Calculated properties

## LiPdGa2 (space group Fm-3m), at 5 GPa
DFT (PBEsol) results
density of states N(E) averaged over approximately E_F ± 0.2 eV: 0.206 states/eV per atom
mean carrier speed at the Fermi energy: 11.18 10⁵ m/s
Hill-averaged shear modulus G_H: 40.38 GPa
polycrystalline Young's modulus (Hill): 109.3 GPa
elastic stiffness constant C11: 141.5 GPa
elastic stiffness constant C12: 115.7 GPa

## SrCu2O3 (space group Cmmm)
DFT-LDA results
density of states N(E) averaged over approximately E_F ± 0.2 eV: 0.310 states/eV per atom

## WC-type NbN, P = 12 GPa
r2SCAN meta-GGA results
density of states N(E) averaged over approximately E_F ± 0.2 eV: 0.088 states/eV per atom

## Hf2P3I3 (space group Pm), under biaxial strain of +1.6% in the (001) plane, other dimensions fixed
DFT-LDA results
density of states N(E) averaged over approximately E_F ± 0.2 eV: 0.186 states/eV per atom

## VNbCSi (space group R3m)
LAK results
density of states N(E) averaged over approximately E_F ± 0.2 eV: 0.881 states/eV per atom
mean carrier speed at the Fermi energy: 3.535 10⁵ m/s

## Ga2NP (space group P3m1)
DFT (PBEsol) results
density of states N(E) averaged over approximately E_F ± 0.2 eV: 0.088 states/eV per atom

## NbS2, sheet
DFT (PBEsol) results
density of states N(E) averaged over approximately E_F ± 0.2 eV: 0.609 states/eV per atom

## CoCuAl2 (space group P4/mmm)
DFT (PBE) results
density of states N(E) averaged over approximately E_F ± 0.2 eV: 0.366 states/eV per atom
mean carrier speed at the Fermi energy: 5.788 10⁵ m/s
spin polarization ratio near the Fermi energy: 2.31 %
largest atomic spin magnetic moment: 0.521 μB

## ZrMoN2 (space group P-6m2)
DFT (PBE) results
density of states N(E) averaged over approximately E_F ± 0.2 eV: 0.255 states/eV per atom
mean carrier speed at the Fermi energy: 2.238 10⁵ m/s

## Ti4CrFe2Ir (space group R3m)
r2SCAN meta-GGA results
density of states N(E) averaged over approximately E_F ± 0.2 eV: 0.535 states/eV per atom
spin polarization ratio near the Fermi energy: -67.54 %
largest atomic spin magnetic moment: 1.066 μB

## Hf3ZrN2 (space group Amm2), (100) biaxial strain, ε = -0.75%
DFT (PBE) results
density of states N(E) averaged over approximately E_F ± 0.2 eV: 0.441 states/eV per atom
strain energy per atom: 2.335 meV per atom
average in-plane stress (tensile positive): -3.111 GPa

## PtPdGe2 (space group Pmc21), on the lattice of PtNiGe2
WC results
density of states N(E) averaged over approximately E_F ± 0.2 eV: 0.233 states/eV per atom

## HfSi2 (space group P6/mmm)
DFT (PBEsol) results
density of states N(E) averaged over approximately E_F ± 0.2 eV: 0.527 states/eV per atom
mean carrier speed at the Fermi energy: 7.416 10⁵ m/s
energy difference ΔE with respect to the Cmcm phase: 420.6 meV per atom

## Pd8PI (space group P-4), uniaxial [110] strain of +2%
DFT (PBE) results
density of states N(E) averaged over approximately E_F ± 0.2 eV: 0.486 states/eV per atom
strain energy per atom: 2.041 meV per atom
uniaxial tensile stress (negative in compression): 1.953 GPa

## Li6CS (space group P-6m2), (0001) biaxial strain, ε = +3%
DFT (PBE) results
density of states N(E) averaged over approximately E_F ± 0.2 eV: 0.096 states/eV per atom
strain energy per atom: 7.020 meV per atom
average in-plane stress (tensile positive): 3.008 GPa

## TiPb2S4Se2 (space group P-3m1)
r2SCAN+rVV10 results
density of states N(E) averaged over approximately E_F ± 0.2 eV: 0.414 states/eV per atom

## V3Ni (space group Pm-3n)
optB86b-vdW results
density of states N(E) averaged over approximately E_F ± 0.2 eV: 1.418 states/eV per atom

## Pt2CuAl (space group P4/mmm), +3% strain along [110], no Poisson relaxation
DFT (PBEsol) results
density of states N(E) averaged over approximately E_F ± 0.2 eV: 0.188 states/eV per atom
mean carrier speed at the Fermi energy: 6.103 10⁵ m/s
strain energy per atom: 12.85 meV per atom
uniaxial tensile stress (negative in compression): 9.598 GPa

## hexagonal NiSe (space group P63/mmc)
AM05 results
density of states N(E) averaged over approximately E_F ± 0.2 eV: 0.655 states/eV per atom
mean carrier speed at the Fermi energy: 4.026 10⁵ m/s

## VFeC (space group P3m1), +1.6% strain along [0001], no Poisson relaxation
DFT (PBEsol) results
density of states N(E) averaged over approximately E_F ± 0.2 eV: 0.942 states/eV per atom
mean carrier speed at the Fermi energy: 2.302 10⁵ m/s
spin polarization ratio near the Fermi energy: 16.92 %
largest atomic spin magnetic moment: 1.007 μB
strain energy per atom: 2.740 meV per atom
uniaxial tensile stress (negative in compression): 5.711 GPa

## Y3CuAg2Mg3 (space group Amm2)
DFT (PBEsol) results
density of states N(E) averaged over approximately E_F ± 0.2 eV: 0.901 states/eV per atom

## V2NbN3 (space group P-6)
r2SCAN meta-GGA results
density of states N(E) averaged over approximately E_F ± 0.2 eV: 0.263 states/eV per atom

## Nb2CN (space group P4/mmm)
AM05 results
density of states N(E) averaged over approximately E_F ± 0.2 eV: 0.413 states/eV per atom
mean carrier speed at the Fermi energy: 8.371 10⁵ m/s

## CuInSe2 (space group R3m)
r2SCAN+D3(BJ) results
density of states N(E) averaged over approximately E_F ± 0.2 eV: 0.110 states/eV per atom